KNaTe (space group Pnma)
functional: phonons at Γ and the response to a field (r²SCAN)
static dielectric constant εs (AMSET input): 8.1
effective PO phonon energy ħω_PO: 19 meV

orthorhombic SrPtSn (space group #62)
functional: r²SCAN+rVV10
compression modulus: 82 GPa

CoBe4 (space group I4/m), (210) surface, no spin
functional: DFT (r2SCAN)
surface energy σ: 2.4 J/m²

orthorhombic CuGeAsTe (space group #31)
functional: DFT (r2SCAN)
heat of formation: -0.1 eV per atom